crystal	case	theory	remark	result
gaseous WCp(NO)⁺	doublet, cation of: (cyclopentadienyl)(nitrosyl)tungsten	ωB97X-D3(BJ)	-	zero point energy (ZPE) 2.543 eV
AlMe2Cl adsorbed on hydroxylated wurtzite ZnO(0001), with 5.6 bridging OH per nm²	coverage 0.92 per nm², intact	ωB97M-V//r2SCAN+rVV10	not checked against measurements; the slab has an unscreened polarization field; counts from the monomer, though the vapour can be largely dimers; at best metastable, as a reacted form is lower in r2SCAN+rVV10; a bond of the surface opens	adsorption energy (negative if bound) -3.14 eV
adsorbate-free Mo (110) facet	reacted MoOCl4 (split into ClMoO (on Mo) and 3 × Cl (on Mo)), surface coverage 0.89 nm⁻²	r2SCAN on r2SCAN+rVV10 geometries	other products may be lower	work function of the adsorbate-covered surface 4.31 eV
non-crystalline InGaZnO4	O atom (bonded to 2 In and 1 Ga; 3.30 Å from the defect) at an O vacancy holding one H (charge -1; as H on metal; the missing O was bonded to 2 Ga and 1 Zn; nearest metals In at 2.0 Å, In at 2.1 Å, In at 2.4 Å, Ga at 2.8 Å and Ga at 3.5 Å)	HSE06 on r2SCAN geometries	such values missed their lab check; a learned potential made the glass; it may ionize in a larger cell; metals trap two of the electrons, and in HSE06 such forms are almost never as stable as charge +1	¹⁷O NMR quadrupolar coupling parameter C_Q 5.55 MHz
sinoite (Si2N2O)	Zn_Si, charge -1, spin 1/2, about C1 symmetry, nucleus: N with 2 Si at 1.65 to 1.67 Å and 1 Zn at 1.93 Å, 3.02 Å from the atom with the most spin	DD-PBE0 on HSE06 geometries	-	isotropic hyperfine parameter A_iso of ¹⁴N 11.0 MHz; nitrogen-14 anisotropic hyperfine parameter (A∥ − a)/2 2.38 MHz; ¹⁴N NQCC -1.69 MHz; Voronoi atomic spin population ρ 0.044 electrons
bare (111) face of copper	reaction [I]* + HfCl4 → Cl* + [I]HfCl3 at a full inhibitor layer of iodoethane (bound by EtI → C2H5* + I*; 2.7 per nm²), 1.48 nm² periodic slab model	r2SCAN+rVV10	not checked against measurements	ΔEr for non-interacting reactants going to non-interacting products 1.03 eV
aqueous deprotonation step [TeOF(OH)4]⁻ → [TeO2F(OH)3]²⁻ + H⁺	-	ωB97M-V/C-PCM//B3LYP-D4 with no outer waters and a literature proton hydration energy	the same calculation in ωB97M-V/SMD missed its lab check	dissociation constant (pKa, 25 °C) 17.1
a-InGaZnO (In:Ga:Zn = 5:1:6)	90 O atoms, non-defective cell, melt-quench realization 1	r²SCAN	not checked against measurements; a learned potential made the glass	one-sigma scatter of initial-state 1s BE shifts among O atoms 0.33 eV; most negative O 1s core-level binding-energy shift from the average (initial-state approximation) -0.67 eV; initial-state EB,max − ⟨EB⟩ for the O 1s level of these atoms 1.07 eV
amorphous InZnO_x (In/Zn = 1/1)	O atom (bonded to 2 In and 1 Zn at 1.93 to 2.13 Å), non-defective cell, melt-quench realization 1	r²SCAN	such values missed their lab check; a learned potential made the glass	¹⁷O NMR quadrupolar coupling parameter C_Q 3.99 MHz; asymmetry ηQ of the quadrupole coupling tensor 0.69
gaseous SiF2I2⁺	doublet, cation of: difluorodiiodosilane	ωB97X-D3(BJ)	-	zero point energy (ZPE) 0.226 eV; lowest harmonic frequency 105 cm^-1; largest harmonic wavenumber 1064 cm^-1
gaseous Sn(NMe2)(OiPr)3	-	PBE0-D3(BJ)	-	distance from the central Sn to the ligand N atom 2.000 angstrom; minimum Sn-O distance from the central atom to a ligand 1.950 angstrom; d_max(Sn-O), center to ligand 1.962 angstrom; central Sn atomic charge from intrinsic atomic orbitals 1.70 e; atoms-in-molecules (AIM) charge of the central Sn atom 2.38 e
O3/Pt(111) adsorption system	-	rev-vdW-DF2	-	nearest-neighbour O_ads–Pt_surf distance 2.02 angstrom; d_max(O-O) within the adsorbate 1.41 angstrom
single gas-phase pair of neutral V and W atoms	lowest-energy state found, with respect to the isolated atoms	scalar-relativistic LDA	not checked against measurements; lacks spin-orbit coupling, which matters here	interaction potential at an internuclear distance of 1.6 Å -3.262 eV; interaction potential at an internuclear distance of 1.8 Å -5.629 eV; interaction potential at an internuclear distance of 2 Å -5.400 eV
the aqueous cleavage of the Hf-O bond of Hf(OH)3-OZr(OH)3 (a cluster model of doped or mixed HfO2) by H2O2 (keeping its O-O bond)	3 further explicit waters, etchant at 1 mol/L, a path on which the metal first binds the new group	PBE0-D3(BJ)/SMD//B3LYP-D4	this method missed its lab check; the change with temperature is unreliable; the metal has fewer neighbors than in many solids, so may react far more easily than its film; the metal may hold too few waters; ωB97M-V's barriers on metals are below measured ones; forms with a further bridge, which can be much lower, were left out	per-bond log10 TST rate (rate in s⁻¹) for 1 M etchant at T = 80 °C 5.3
amorphous InZnO_x (In/Zn = 5/1)	O atom (bonded to 3 In and 1 Zn; 3.06 Å from the defect) at interstitial H (charge -1; as a hydroxyl; nearest metals Zn at 2.4 Å, Zn at 2.5 Å, In at 2.7 Å, In at 2.7 Å and In at 3.5 Å)	r²SCAN	such values missed their lab check; a learned potential made the glass; it may ionize in a larger cell; metals trap two of the electrons, and in HSE06 such forms are almost never as stable as charge +1; includes a lasting rearrangement of the glass; the sign means little, as η is near 1	¹⁷O NMR quadrupolar coupling parameter C_Q -3.07 MHz; asymmetry ηQ of the quadrupole coupling tensor 0.92
vacant O site with 2 N occupying 2 adjacent O sites, near the amorphous Al2O3/amorphous InGaZnO4 interface	depth in a-Al2O3 = 2.0 Å, relative to interface 1	HSE06	one site in one model; the glass itself may hold the carrier; includes a wider rearrangement of the stack; this method missed its lab check	Fermi level above the amorphous InGaZnO4 VBM at which charge states +4 and +3 have equal formation energy 0.32 eV; Fermi level above the amorphous InGaZnO4 VBM at which charge states +3 and +1 have equal formation energy 1.69 eV